Computed values

compound, case, functional, remark, result
Al at a Σ = 5 (001) twist boundary in fcc Cu, solute coverage of one atom per 0.64 nm², RPBE, the same calculation in r2SCAN missed its lab check, "E_seg at the most favorable segregation site, relative to a substitutional site in bulk Cu (negative if bound) -0.05 eV"
Ge (germanium), "Ga_Ge center, [defect] = 1×10²⁰ cm⁻³, q = -1, ignoring scattering from mobile carriers", PBEsol (partly with r2SCAN force constants) + T-matrix and Boltzmann transport, the same calculation in r2SCAN missed its lab check on dopants that give free carriers; the host's gap nearly or wholly closes in this functional, mean phonon relaxation rate due to defect scattering at 0.5 THz 0.0047 ns⁻¹; mean phonon relaxation rate due to defect scattering at 1 THz 0.084 ns⁻¹; mean phonon relaxation rate due to defect scattering at 1.5 THz 0.85 ns⁻¹; mean phonon relaxation rate due to defect scattering at 2 THz 9.7 ns⁻¹; mean phonon relaxation rate due to defect scattering at 3 THz 10 ns⁻¹; mean phonon relaxation rate due to defect scattering at 4 THz 0.42 ns⁻¹
amorphous Si3N4 with 4.3 NH2 and 4.3 NH per nm², "reaction [C2H3O2]* + Ru(acac)3 → acac* + [C2H3O2]Ru(acac)2 (Ru(acac)3 = tris(acetylacetonato)ruthenium) at a full inhibitor layer of acetic acid (bound by AcOH + NH2* → C2H3O2* + NH3; 4.3 per nm²), less one molecule per cell,, 1.16 nm² cell, gas at 10 Pa", transition-state theory on HSE06-D3(BJ)//r2SCAN+rVV10, not checked against measurements; its edge-sharing tetrahedra may be unusually reactive; one patch of a glass that a learned potential made; the slab has a lower form; with estimated vibrations, "log10(r_net / s⁻¹) per site at 150 °C, competing reactions neglected -34.7; log10(r_net / s⁻¹) per site at 250 °C, competing reactions neglected -28.8; log10(r_net / s⁻¹) per site at 350 °C, competing reactions neglected -24.8"
the gas-phase reaction SePhCl → SeCl + Ph, -, CCSD(T)//PBE0-D3(BJ), not checked against measurements, DH_298 (bond dissociation enthalpy) 306.8 kJ mol⁻¹
amorphous In-Ga-Zn oxide (In:Ga:Zn = 1:4:1), "O atom (bonded to 1 In and 2 Ga; 3.86 Å from the defect) at interstitial H (charge -1; as H on metal; nearest metals Ga at 1.6 Å, Ga at 2.5 Å, In at 2.7 Å, Ga at 2.9 Å and Ga at 3.4 Å)", HSE06 on r2SCAN geometries, such values missed their lab check; a learned potential made the glass; usually not the lowest form at this charge, ¹⁷O C_Q 6.59 MHz
gas-phase reaction Pb(OEt)2 → Pb(OH)(OEt) + C2H4, -, r2SCAN-D4//PBE0-D3(BJ), not checked against measurements, ΔH(298 K) of reaction 60.5 kJ mol⁻¹
amorphous SiO2 with 4.1 Si-CH3 per nm², "band of the rock of CH3 bonded to Si (mixed with the motion of the slab's own bonds; the higher in wavenumber of 2 such; 11 modes per cell), 1.5 nm² cell", rev-vdW-DF2, "not checked against measurements; one small patch, and a learned potential made the glass; less sure, as it couples to atoms that were held", infrared band strength per cell for out-of-plane polarisation 120 km/mol
a Si dangling bond (backed by two Si and one O) near the interface of SiO2 on Si(001), "1.2 Å into the Si from interface 1, total charge 0, reaction: Si-H + H′2 → Si-H′ + HH′", r2SCAN+rVV10 + transition-state theory with a kT/h prefactor, one path at one site in one model; the same calculation in HSE06 missed its lab check, "log10(k_forward [s⁻¹]), ZPE included, at 125 °C -13.5; log10(k_forward [s⁻¹]), ZPE included, at 400 °C -2.5; log10 k_−1 (k_−1 in s⁻¹, reverse step, ZPE-corrected) at 125 °C -4.5; log10 k_−1 (k_−1 in s⁻¹, reverse step, ZPE-corrected) at 400 °C 2.8"